First-principles data

HSE06 hybrid DFT predicts that BeLi2TeBr2 [R3m] has a calculated bandgap of 3.37 eV. r²SCAN+rVV10 gives BiRa3O3Br3 [Pnma] a formation enthalpy of -2.40 eV/atom. r2SCAN meta-GGA gives KCaI3 (potassium calcium iodide) [Cmcm] a calculated minimum direct band gap of 4.17 eV. r2SCAN meta-GGA gives Mn2Mg3Tl4S7 [P3m1] a formation enthalpy of -1.02 eV/atom. HSE06 hybrid DFT predicts that Bi2Pb5O8 [P4mm] has a calculated minimum direct band gap of 2.02 eV. DFT (PBE) predicts that Be2N [Fm-3m] has a calculated bandgap of 0.00 eV. DFT (PBEsol) predicts that Na2Si2O5 [Ccc2] has a net magnetic moment μ of 0.00 μB per atom. r²SCAN linear response predicts that BiMnLi [P4/nmm] has a Weiss constant θ from linear-response Jij of -2053 K. the Bethe-Salpeter equation (on r²SCAN's bands) gives NaGe2N3 [Cmc2_1] a lowest singlet exciton binding energy from the Bethe–Salpeter equation of 0.176 eV, an energy of the first bright exciton relative to the lowest singlet exciton of 0.000 meV, an energy of the first non-dark singlet exciton relative to the lowest singlet of 0.000 meV, a total oscillator strength of the lowest bright exciton of 0.33 per nm³ and a lowest bright exciton oscillator strength for optimally polarised light of 1.0 per nm³. r2SCAN meta-GGA gives AlLi2KF6 [P6_322] a formation enthalpy of -3.46 eV/atom. r2SCAN meta-GGA predicts that Be3Mg2YSi3 [P-6m2] has a shear modulus of 59 GPa and a Young's modulus of 142 GPa. HSE06 hybrid DFT predicts that Sc2Sr3O5Cl2 [I4/mmm] has a calculated bandgap of 5.79 eV.